Computed values

Formula; Space group; System; Functional; Remark; Result; experiment
NaBiHf2O6; R3; +1% uniaxial strain along [11-20]; HSE06 hybrid DFT; -; computed smallest direct gap 4.495 eV; -
trigonal ZrHf2Se4Te2; #156; -; HISS; doubtful; computed smallest direct gap 1.193 eV; -
trigonal ordered Mg0.5Cd0.5S0.5Te0.5; #156; uniaxially strained by +0.5% along [0001]; optPBE-vdW; -; computed smallest direct gap 0.632 eV; -
Li2GaBSe4; I-4; on the lattice of Li2GaBS4; r2SCAN meta-GGA; -; computed smallest direct gap 2.424 eV; -
monoclinic RbBe2F5; #5; +3% [010]/[100] shear strain; TASK; -; computed smallest direct gap 11.36 eV; -
orthorhombic ordered Sr0.5Ca0.5ZrO3; #44; in the unit cell of SrCaTi2O6; HSE06 hybrid DFT; -; computed smallest direct gap 5.649 eV; -
monoclinic KLaTi2O6; #12; -; SCAN; -; computed smallest direct gap 3.990 eV; -
In3AlAs4; I-42m; -; B3LYP; -; computed smallest direct gap 1.206 eV; -
tetragonal Rb2YbCl4; #139; -; DD-RSH-CAM+SOC; -; computed smallest direct gap 6.615 eV; -
tetragonal YScInN3; #107; -0.8% isotropic strain within the (001) plane; DSH; -; computed smallest direct gap 1.893 eV; -
tetragonal B3N2P; #119; under an applied pressure of 6 GPa; r2SCAN meta-GGA; -; computed smallest direct gap 1.940 eV; -
cubic RbK2Bi; #225; -; HSE06 hybrid DFT; -; computed smallest direct gap 0.679 eV; -
Mg2STe; I-42d; at 1 GPa; vdW-DF-C09; -; computed smallest direct gap 2.585 eV; -
BaZnSbH; P3m1; -; HSE06 hybrid DFT; -; "computed smallest direct gap 1.959 eV; hole mass (harmonic mean over directions) 0.219 m_e"; -
tetragonal BaScSiF; #129; -; evGW0@PBEsol; -; computed smallest direct gap 1.808 eV; -
trigonal ScGaAlN3; #156; uniaxial strain ∥ [1-100]: +1%, transverse dimensions constant; M06-SX; -; computed smallest direct gap 3.607 eV; -
NaZnAsO4; I-4; +2% uniaxial strain along [100], other dimensions held; HSEsol; -; computed smallest direct gap 5.086 eV; -
orthorhombic RuAl2; #70; uniaxially strained by +0.75% along [010]; mBEEF; -; computed smallest direct gap 1.248 eV; -
In2GaAlP4; Pmm2; -; evGW0@r²SCAN; -; computed smallest direct gap 2.150 eV; -
As2Se3; P-3m1; +2.4% biaxial strain in the (0001) plane, other dimensions held; HSE06+D3; -; "computed smallest direct gap 1.027 eV; energy relative to the unstrained cell 10.87 meV/atom; mean in-plane stress, positive in tension 3.056 GPa"; unstrained As2Se3 (phase not stated): smallest direct gap = 2.0 eV (single crystal, 300 K, optical absorption)
rhombohedral ordered Cs2S0.5Se0.5; #166; -; HSE06 hybrid DFT; -; computed smallest direct gap 3.182 eV; -
orthorhombic BaCdF4; #63; -; RS-DDH; -; computed smallest direct gap 8.236 eV; -
RbZn2BO3Cl2; R32; at 3 GPa; DFT (PBEsol); -; computed smallest direct gap 4.251 eV; -
cubic KTaF6; #225; in the unit cell of TlTaF6; HSE06 hybrid DFT; -; computed smallest direct gap 8.664 eV; -
orthorhombic Ag2SnSe2Te; #36; -; r²SCAN+SOC; -; computed smallest direct gap 0.168 eV; -
rhombohedral BaMgS2O8; #148; +1.2% isotropic strain within the (10-10) plane; HSE06 hybrid DFT; -; computed smallest direct gap 8.107 eV; -
rhombohedral GaAl6P4As3; #160; -; r²SCANh; -; computed smallest direct gap 2.580 eV; -
tetragonal ScTaO4; #119; -; r2SCAN meta-GGA; -; computed smallest direct gap 3.542 eV; -
rhombohedral Li4SrBi2; #166; -; r2SCAN meta-GGA; -; computed smallest direct gap 1.319 eV; -
pyrochlore Lu2Ti2O7; Fd-3m; at 4.5 GPa; optB88-vdW; -; computed smallest direct gap 2.649 eV; -
Pb3PtS7Te; R3m; -; GW (G0W0@r²SCAN); -; computed smallest direct gap 1.219 eV; -
chalcopyrite AgAlSe2; -; under an applied pressure of 1.5 GPa; HISS+SOC; -; computed smallest direct gap 2.812 eV; AgAlSe2 (chalcopyrite, I-42d) at ambient pressure: band gap = 2.55 eV